First-principles data

B3LYP-D4/C-PCM run on first transition state in the aqueous cleavage of the Si-N bond of Si(NH2)3-NHSiH3 (a cluster model of silicon nitride) by two HF, 3 further explicit waters, etchant at 1 mol/L, its parts already together, associative path; at this point: Si-F forms finished: Si-N distance (bond to the leaving group) = 1.705 Å, magnitude of the imaginary frequency = 84 cm-1, Si-F distance (forming bond) = 2.424 Å, angle between the forming bond and the bond to the leaving group = 77 degrees
r2SCAN + transition-state theory with a kT/h prefactor run on vacant N site near the junction of Si3N4 with the (001) surface of Si, 0.3 Å into the amorphous Si3N4 from interface 1, total charge +1, reaction: among the atoms of the N vacancy + H2, a step that breaks H-H and forms Si-H, Si-N and Si-H (remark: one path at one site in one model; a more direct path may be much lower; not checked against measurements) finished: log10 of the zero-point-corrected reverse rate per second (at 125 °C) = -15.0, log10 of the zero-point-corrected reverse rate per second (at 400 °C) = -3.4